compound; space group; case; theory; result; lab value
Cd5S2Se2Te; R3m; -; DFT (r2SCAN); volume 28.6 Å³ per atom; -
platinum monoboride (PtB); Cmcm; in the unit cell of NiB; DFT (r2SCAN); lowest optical phonon at the zone centre (negative if imaginary) 192.6 cm⁻¹; -
Au2Mn; I4/mmm; in the unit cell of TiAu2; HISS; magnetic moment 1.48 μB per atom; unstrained Au2Mn (tetragonal, I4/mmm): saturation moment per atom = 1.16 μB (in a saturating field, field-induced ferromagnetic state, extrapolated to infinite field and 0 K, magnetization)
LaAlGa2O6; R-3; -; r2SCAN+D3(BJ)-ATM; static dielectric constant 14.7; -
RuFe2Nb9; C2/m; +2% biaxial strain parallel to (001); optB88-vdW; density of states within about 0.4 eV of the Fermi level 0.863 states/eV per atom; -
TiPdGe; P-62m; -0.5% uniaxial strain along [11-20]; DFT (r2SCAN); lowest optical phonon at the zone centre (negative if imaginary) 80.71 cm⁻¹; -
GaVF6; R-3; +1.5% biaxial strain parallel to (0001); TM; volume 11.8 Å³ per atom; -
K5YBa2S6; C2/m; -; DFT-PBEsol; "density 2.663 g/cm³; mean distance to the nearest neighbour 2.904 Å; lattice constant a 16.84 Å; lattice constant b 4.357 Å; lattice constant c 13.82 Å; β of the conventional cell 112.5 °"; -